Computed values

Q: What does r²SCAN give for a single He atom inserted into amorphous Ti42Si8N50 (mean value for the set of cells) (remark: not checked against measurements; a cell of the glass isn't fully settled; the settled glass's own saddles weren't calculated, which makes the barrier unsure; a most stable site has a host atom moved to another place, and a lower one may have been missed; a learned potential made the glass)?
A: The quantum zero-point correction to the diffusion activation energy is 0.03 eV.

Q: What does r²SCAN give for a single O atom inserted into amorphous Ni60Nb40 (mean value for the set of cells) (remark: not checked against measurements; an unconverged hop may be higher; a most stable site has a host atom moved to another place, and a lower one may have been missed; a learned potential made the glass)?
A: The quantum zero-point correction to the diffusion activation energy is -0.01 eV.